Computed values

According to HSE06+BSE, BeO (P6_3/m) (under 1.5 GPa) has a binding energy E_b of the lowest-energy direct exciton of 0.806 eV, a lowest bright exciton energy of 7.561 eV and a refractive index at λ = 589 nm from the Bethe–Salpeter equation of 1.684. Experiment gives BeO (hexagonal, P63mc) at ambient pressure a refractive index of 1.72 (at 589 nm). Experiment gives BeO (wurtzite, P63mc) at ambient pressure an exciton binding energy of 175 meV, or 0.175 eV.

According to HSE06+BSE, F6HfRbTl (P312) (keeping the CsTlHfF6 lattice) has a binding energy E_b of the lowest-energy direct exciton of 1.895 eV, a lowest bright exciton energy of 4.534 eV and a refractive index at λ = 589 nm from the Bethe–Salpeter equation of 1.620.